We ran AMSET without the carriers' screening of phonons (r²SCAN's bands fitted to HSE06's, with spin-orbit coupling) on Sn$_{5}$TeS$_{4}$ [No. 36] (temperature: 600, bands: hse06, carriers: holes, doping: 19) and found that its AMSET-calculated hole mobility μ$_{h}$ at 600 K is 14 cm² V⁻¹ s⁻¹, its hole mobility μ$_{h}$ at 600 K along the second-highest-mobility axis (AMSET) is 12 cm² V⁻¹ s⁻¹, its relative contribution of polar optical phonons to hole scattering in the pure crystal at 600 K is 81 %, its Fröhlich scattering rate for holes in the pristine material at 600 K is 158.5 per ps, its AMSET carrier mobility at a p-type doping level of 10¹⁹ cm⁻³ and T = 600 K is 13 cm² V⁻¹ s⁻¹ and its σ (p = 10¹⁹ cm⁻³, 600 K, AMSET) is 21 S/cm. When manganese vanadium chloride (MnV$_{5}$Cl$_{12}$) [No. 164] is calculated with r²SCAN+U+rVV10, the maximum local magnetic moment is 4.47 Bohr magnetons, the volume magnetization μ$_{0M}$ is 0.00 T and the energy change from FM to the most stable non-FM ordering is -30 meV per magnetic atom. We ran DFT-HSE06 on full-Heusler Ru$_{2}$TiGe and found that its calculated bandgap energy is 0.69 eV. We ran DFT-r2SCAN on magnesium aluminum titanium nitride (Mg$_{2}$AlTi$_{9}$N$_{12}$) [No. 164] and found that its minimum ħω_p over polarizations is 5.13 eV, its plasma frequency anisotropy ω$_{p}$,mid/ω$_{p}$,max along the principal axes is 1, its flat-surface solar absorptance is 43 %, its visible light transmittance of a film 10 nm thick is 75 %, its −ε′/ε″ (633 nm) is 0.53 and its reflectance at 633 nm is 37 %. We ran Boltzmann equation in r²SCAN on magnesium aluminum oxide (Mg$_{5}$Al$_{6}$O$_{14}$) [No. 2] and found that its ratio of coherence conductivity κ$_{c}$ to total lattice thermal conductivity κ$_{L}$ at room temperature (BTE with the r2SCAN functional) is 8.88 % and its average phonon linewidth-to-frequency ratio at room temperature from the Boltzmann transport equation with r2SCAN is 1.06 %. When magnesium vanadium oxide (MgVO$_{2}$) [No. 166] (temperature: 300) is calculated with r²SCAN+U (remark: without scattering by spins), the lattice thermal conductivity along the most conductive direction at room temperature (BTE, r2SCAN+U) is 40.40 W m⁻¹ K⁻¹, the average lattice thermal conductivity of the isotopically pure crystal at room temperature (BTE, r2SCAN+U) is 39.09 W m⁻¹ K⁻¹, the r2SCAN+U phonon thermal conductivity in the a direction at room temperature from Boltzmann transport theory is 40.40 W m⁻¹ K⁻¹, the b-axis κ$_{L}$ at room temperature from the phonon BTE with r2SCAN+U is 40.40 W m⁻¹ K⁻¹ and the c-axis lattice thermal conductivity at room temperature from the Boltzmann transport equation with r2SCAN+U is 30.73 W m⁻¹ K⁻¹. When the Gd-Mg-Ru compound Gd$_{4}$MgRu [No. 216] is calculated with DFT-r2SCAN, the maximum local magnetic moment is 7.53 Bohr magnetons, the volume magnetization μ$_{0M}$ is 2.16 T, the magnitude of the spin polarisation of the Fermi-level density of states is 36 % and the energy change from FM to the most stable non-FM ordering is 13 meV per magnetic atom. We ran r²SCAN+rVV10 on the (311) surface plane of magnesium cadmium arsenide (MgCdAs$_{4}$) [No. 22] (remark: may be polar) and found that its surface energy per unit area is 0.73 J m-2. We ran DFT-r2SCAN on HfNb2ON4 [Cmc21] and found that its volume per atom is 13.2 A^3/atom. We ran Boltzmann equation in r²SCAN on zinc beryllium oxide (ZnBeO$_{2}$) [No. 122] (temperature: 300, grain: 20) and found that its average lattice thermal conductivity at room temperature from the Boltzmann transport equation with r2SCAN is 26.78 W m⁻¹ K⁻¹, its 300 K lattice thermal conductivity (LTC) in the lowest-κ direction from r2SCAN Boltzmann transport calculations is 23.50 W m⁻¹ K⁻¹, its lattice thermal conductivity anisotropy ratio κ$_{max}$/κ$_{min}$ at room temperature (BTE, r2SCAN) is 1.21, its average phonon linewidth-to-frequency ratio at room temperature from the Boltzmann transport equation with r2SCAN is 0.90 %, its ratio of coherence conductivity κ$_{c}$ to total lattice thermal conductivity κ$_{L}$ at room temperature (BTE with the r2SCAN functional) is 1.13 % and its r2SCAN orientationally averaged lattice thermal conductivity κ$_{lat}$ for 20 nm grains at room temperature is 5.8 W m⁻¹ K⁻¹. We ran HSEsol on LiAl3GeSb2 [Imm2] and found that its calculated bandgap energy is 1.05 eV. We ran DFT-r2SCAN on the Pd-Pt-Cd-In compound Pd$_{2}$PtCd$_{2}$In [No. 26] and found that its plasma frequency anisotropy ω$_{p}$,mid/ω$_{p}$,max along the principal axes is 0.86, its flat-surface solar absorptance is 29 %, its visible light transmittance of a film 10 nm thick is 47 %, its −ε′/ε″ (800 nm) is 2.74, its reflectance at 800 nm is 85 % and its absolute reflectance anisotropy between polarizations at 800 nm is 10 points. When the (20-21) surface of Co3Be4B2 [P-62m] (no spin) is calculated with DFT-r2SCAN, the work function φ is 4.93 eV. When the (110) surface plane of Ta$_{3}$W$_{4}$GeSi$_{13}$ [No. 107] is calculated with r²SCAN+rVV10, the surface energy per unit area is 2.62 J m-2. When scandium aluminate [No. 12] is calculated with r²SCAN+rVV10, the shear modulus is 85 GPa and the Young's modulus E is 218 GPa. As measured, ScAlO3 (perovskite, Pnma) has a shear modulus of 140 GPa (isotropic aggregate value). When bismuth nickelate [No. 146] (temperature: 300) is calculated with Boltzmann equation in PET-OMat, on a structure that the potential relaxed and DFT didn't, the ratio of coherences' conductivity κ$_{C}$ to total lattice thermal conductivity at room temperature (Boltzmann equation, machine-learned force field) is 6.84 %, the fraction of the scattering of heat-carrying phonons arising from four-phonon (4ph) processes at room temperature in a Boltzmann transport calculation with a machine learning interatomic potential (MLIP) is 4.9 %, the phonon MFP at 50% of cumulative κ$_{L}$ at room temperature from the Boltzmann transport equation with an MLIP is 51.7 nm, the lattice thermal conductivity along the a axis at room temperature from the Boltzmann transport equation with a machine learning interatomic potential is 4.51 W m⁻¹ K⁻¹, the κ$_{L}$ along b at room temperature (BTE, MLIP) is 4.51 W m⁻¹ K⁻¹ and the MLIP-based BTE lattice thermal conductivity along c at room temperature is 3.81 W m⁻¹ K⁻¹. We ran DFT-r2SCAN on AgSi$_{2}$BP$_{4}$ [No. 121] and found that its net spin moment is 0.00 μB per atom. When zinc scandium nitride (ZnSc$_{6}$N$_{4}$) [No. 139] is calculated with DFT-r2SCAN, the net spin moment is 0.00 μB per atom. When rubidium rhenium nitride (RbReN$_{2}$) [No. 227] is calculated with DFT-r2SCAN, the net spin moment is 0.00 μB per atom. We ran vdW-DF3-opt2 on lithium nitride (LiN$_{2}$) [No. 166] and found that its calculated bandgap energy is 0.00 eV. When lithium nickel hafnium oxide (Li$_{2}$NiHfO$_{4}$) [No. 10] is calculated with r²SCAN+U, the net spin moment is 0.00 μB per atom. When chalcopyrite magnesium silicon nitride is calculated with DFT-r2SCAN, the E$_{compound}$ − E$_{competing}$ phases is 33 meV per atom. When the (131) surface plane of Zn$_{3}$Sn$_{2}$P$_{4}$Te [No. 22] is calculated with r²SCAN+rVV10 (remark: may be polar), the surface energy per unit area is 0.92 J m-2. We ran DFT-HSE06 on Sr$_{3}$Mg$_{3}$Mn$_{2}$Pt$_{4}$O$_{18}$ [No. 12] and found that its calculated lowest direct bandgap is 2.95 eV. We ran DFT-r2SCAN on strontium magnesium molybdenum oxide (SrMg$_{2}$Mo$_{3}$O$_{12}$) [No. 167] and found that its theoretical density is 3.39 g/cc, its E$_{compound}$ − E$_{competing}$ phases is 32 meV per atom and its energy of cohesion is 5.68 eV per atom. When the Ti-Ag-In compound TiAgIn [No. 216] is calculated with DFT-r2SCAN, the theoretical density is 7.20 g/cc and the energy of cohesion is 3.25 eV per atom. When magnesium gallium silicide (Mg$_{6}$GaSi$_{2}$) [No. 164] (spin-orbit: if heavy) is calculated with DFT-r2SCAN, the logarithmic average phonon frequency ω$_{log}$ in r2SCAN, including any spin-orbit correction is 19.9 meV and the λ$_{ep}$⟨(ħω)²⟩ in r²SCAN, including any correction for spin–orbit coupling is 137 meV². When the Gd-Mn-Ni-Cu compound GdMnNi$_{2}$Cu$_{2}$ [No. 44] is calculated with DFT-r2SCAN, the shear modulus is 52 GPa and the Young's modulus E is 137 GPa. When radium hafnium oxide (Ra$_{2}$HfO$_{4}$) [No. 139] is calculated with G0W0@r²SCAN, with spin-orbit coupling where it matters, at 300 K, the valence-band density of states mass from G₀W₀ is 3.78 m₀. We ran DFT-r2SCAN on the (0001) surface plane of iridium bismuth sulfide (Ir$_{3}$Bi$_{2}$S$_{2}$) [No. 166] and found that its surface energy per unit area is 0.36 J m-2. We ran DFT-r2SCAN on bismuth indium oxide (Bi$_{2}$InO$_{6}$) [No. 136] and found that its ΔH$_{f}$ is -1.21 eV per atom. When MgFe2PdO6 [R3] (gap: own, wavelength: 589, thickness: 200) is calculated with r²SCAN+U, the calculated blueshift of the optical absorption onset from the electronic band gap is 0.01 eV, the calculated Kane energy parameter of the lowest vertical band-to-band transition is 0.17 eV, the real refractive index (589 nm) is 3.54 and the Δn at 589 nm is 0.411.